When Al substituting for Cu at the Σ5 (310)[001] symmetric tilt grain boundary in θ-CuAl2 (substituting for Cu on the boundary plane, one antisite atom per 0.91 nm²) is calculated with DFT-r2SCAN (remark: not checked against measurements), the segregation energy from a substitutional site in bulk CuAl2 (negative if bound) is 0.00 eV.